First-principles data

Fr$_{2}$PdH$_{6}$ (Fm$\bar{3}$m) | PET-MAD-S 1.6 (machine-learned potential) | longitudinal sound velocity v$_{l}$ (polycrystalline) 1.813 km/s | shear sound speed (polycrystalline) 0.965 km/s | Debye temperature from elastic constants 111.9 K
Ti$_{3}$Nb$_{2}$Ru$_{5}$ (P2/m), (110)-oriented surface, slab thickness = 11.2 Å | HISS | computed E$_{g}$ 0.00 eV
Sb$_{6}$SeTe$_{8}$ (C2/m), two-dimensional structure, 2 layers thick | HSE06+D3 | E$_{vac}$ − E$_{VBM}$ 4.99 eV
SrRuPF (P4/nmm), (100)-oriented surface, slab thickness = 14.0 Å | r2SCAN+SOC | work function φ 3.50 eV
PdNi$_{2}$Al$_{3}$ (P4/mmm), (101)-oriented surface, slab thickness = 11.1 Å | r2SCAN+rVV10 | surface formation energy 2.39 J m-2
TaNb14Sn (P4/mmm), neutral Nb vacancy (site 2 of 5), 32-atom cell, from the pure elements | r2SCAN+SOC (remark: doubtful: it includes the strain energy of another functional's geometry) | defect formation enthalpy ΔH$_{f}$ 2.31 eV
Y$_{2}$IrIn (P4/mmm), (110)-oriented surface, slab thickness = 12.1 Å | r2SCAN+SOC (remark: doubtful) | density of states within about 0.2 eV of the Fermi energy 0.561 states/eV per atom
Ga4Al4As7Sb (Cm), neutral As vacancy (site 1 of 7), 32-atom cell, from the pure elements | LDA (remark: doubtful: it includes the strain energy of another functional's geometry) | defect formation enthalpy ΔH$_{f}$ 3.16 eV
BaPt4Si4 (I4/m), (100) surface, 8.4 Å film | r²SCAN | surface formation energy 1.26 J m-2
SCOC (I4/mmm), neutral Sr vacancy, 35-atom supercell, referenced to the pure elements | r²SCAN | defect formation enthalpy ΔH$_{f}$ 7.28 eV
rock-salt scandium monoselenide (Fm$\bar{3}$m), Rh on the Sc site, substitution level 1/16 | TM (remark: doubtful: it includes the strain energy of another functional's geometry) | ΔE$_{sub}$ 1.68 eV
Ta$_{4}$Mo$_{3}$ (R3m) | r²SCAN | density of states within about 0.4 eV of the Fermi energy 0.814 states/eV per atom